DFT (r2SCAN) predicts that LuAg6O8Cl (Fm-3m) has a density of states at the Fermi energy of 0.58 per eV per atom. r2SCAN+rVV10 gives SrLa4Y3Te8 (R-3m) a density of states at the Fermi energy of 0.59 per eV per atom. DFT (r2SCAN) gives orthorhombic MgCu2Au (Pmmn) a density of states at the Fermi energy of 0.28 per eV per atom. DFT (r2SCAN) predicts that monoclinic Zr2Ni6Si (C2/m) has a density of states at the Fermi energy of 0.68 per eV per atom. DFT (r2SCAN) gives tetragonal ZrNiGe2 (P4/nmm) a density of states at the Fermi energy of 0.54 per eV per atom. DFT (r2SCAN) gives orthorhombic Ti8VGa2 (Immm) a density of states at the Fermi energy of 0.94 per eV per atom. DFT (r2SCAN) predicts that hexagonal Ta6MnSn2 (P-62m) has a density of states at the Fermi energy of 0.57 per eV per atom. DFT (r2SCAN) predicts that tetragonal Mg2MnRh9 (P4/mmm) has a density of states at the Fermi energy of 0.99 per eV per atom.